DFT results

Ca1 Cu2 Ge1(10-10) slab (space group P6_3/mmc), film thickness 7.1 Å by r2SCAN => surface energy per unit area 1.25 J m-2
In1 Pd2 Ti1(10-10) slab (space group P6_3/mmc), film thickness 11.4 Å by LDA (remark: doubtful: it includes the strain energy of another functional's geometry) => surface energy per unit area 2.10 J m-2
YPt2Pd3 (space group R-3m), (0001) surface, 14.0 Å film by PBEsol => surface energy per unit area 1.62 J m-2
Pt2 Sc1 Sr1 Zn1(100) slab (space group I-4m2), film thickness 10.4 Å by PBEsol => surface energy per unit area 1.15 J m-2
Fe2 La3 N3 P2(100) slab (space group I4/mmm), film thickness 3.8 Å by PBEsol => surface energy per unit area 1.53 J m-2
Fe (space group Fm-3m), (111) surface, 11.8 Å film by PBEsol (remark: doubtful) => surface energy per unit area 2.96 J m-2 [lab value: Fe (Im-3m): mean surface energy 2.1 J/m² (generally measured just below the melting point)]
Hg1 Sb2(110) slab (space group I4_1/amd), film thickness 4.1 Å by PBEsol => surface energy per unit area 0.21 J m-2
Ge2 O1 Sc4(100) slab (space group I4/mmm), film thickness 4.1 Å by MACE-MPA-0 (machine-learned potential) => surface energy per unit area 1.04 J m-2
CoNi5 (space group Cmmm), (010) surface, 10.4 Å film by r2SCAN+rVV10 => surface energy per unit area 2.85 J m-2
Nb1 O1(110) slab (space group Pm-3m), film thickness 6.9 Å by optB88-vdW (remark: doubtful: it includes the strain energy of another functional's geometry) => surface energy per unit area 2.75 J m-2
Cd3 S1 Se4 Zn2(11-20) slab (space group R3m), film thickness 8.3 Å by HSE06 => surface energy per unit area 0.30 J m-2
In2 La3 Zn1(11-20) slab (space group P-3m1), film thickness 8.1 Å by r2SCAN+SOC (remark: doubtful: it includes the strain energy of another functional's geometry) => surface energy per unit area 0.83 J m-2
Fr1 Lu1 Se2(11-20) slab (space group R-3m), film thickness 8.2 Å by HSE12s (remark: doubtful: it includes the strain energy of another functional's geometry) => surface energy per unit area 0.41 J m-2
Mo1 Nb2 Zn1(110) slab (space group P4/mmm), film thickness 11.5 Å by LDA (remark: doubtful: it includes the strain energy of another functional's geometry) => surface energy per unit area 2.48 J m-2
Ag3CuIn3 (space group P63/mmc), (0001) surface, 11.2 Å film by r2SCAN+D3(BJ)-ATM => surface energy per unit area 0.95 J m-2
Al2 As1 B1 P2(11-20) slab (space group P3m1), film thickness 3.7 Å by TM (remark: doubtful: it includes the strain energy of another functional's geometry) => surface energy per unit area 0.74 J m-2
Ba1 Cd2(110) slab (space group Imma), film thickness 6.6 Å by r2SCAN => surface energy per unit area 0.64 J m-2
Ce1 Ni1 Zn1(10-10) slab (space group P-62m), film thickness 5.9 Å by PBEsol+SOC => surface energy per unit area 1.62 J m-2
Pb4 Se5 Sr1(010) slab (space group Immm), film thickness 9.2 Å by PBEsol => surface energy per unit area 0.32 J m-2
Ni6BSn2 (space group Fm-3m), (111) surface, 4.3 Å film by PBEsol => surface energy per unit area 1.52 J m-2
C1 Ga1 Ti3(110) slab (space group C2/m), film thickness 8.9 Å by PBEsol => surface energy per unit area 2.58 J m-2
Au2 Pd5 Sb1(100) slab (space group I4/mmm), film thickness 8.2 Å by PET-OMat-S (machine-learned potential) => surface energy per unit area 1.14 J m-2
Ge2 Ti1 Zr2(101) slab (space group P4/mbm), film thickness 11.6 Å by HSE06 (remark: doubtful: it includes the strain energy of another functional's geometry) => surface energy per unit area 2.22 J m-2
Co2 Ge3 Rh1 Sc3(010) slab (space group Amm2), film thickness 11.0 Å by r2SCAN => surface energy per unit area 2.12 J m-2
KP (space group P212121), (100) surface, 6.0 Å film by HISS (remark: doubtful: it includes the strain energy of another functional's geometry) => surface energy per unit area 0.31 J m-2
Ge2 Ir1 Pt1(010) slab (space group P2_1/m), film thickness 7.4 Å by r2SCAN+SOC (remark: doubtful: it includes the strain energy of another functional's geometry) => surface energy per unit area 1.61 J m-2
Co1 Ge1(100) slab (space group Pnma), film thickness 5.4 Å by PBEsol => surface energy per unit area 2.47 J m-2
Co1 Rh1 Ru1(110) slab (space group I4mm), film thickness 9.3 Å by r2SCAN (remark: doubtful: it includes the strain energy of another functional's geometry) => surface energy per unit area 2.62 J m-2
Y3NiSn5 (space group P-62m), (10-10) surface, 13.3 Å film by r2SCAN+rVV10 => surface energy per unit area 0.70 J m-2
Sn1 V1 W1(101) slab (space group I4/mmm), film thickness 9.4 Å by r2SCAN+SOC (remark: doubtful: it includes the strain energy of another functional's geometry) => surface energy per unit area 2.16 J m-2
Au1 Bi6 Pd1(11-20) slab (space group R-3), film thickness 3.5 Å by r2SCAN => surface energy per unit area 0.43 J m-2
Na1 P1 Se3(100) slab (space group P-1), film thickness 5.9 Å by PET-OMat-S+D3(BJ) (machine-learned potential) => surface energy per unit area 0.24 J m-2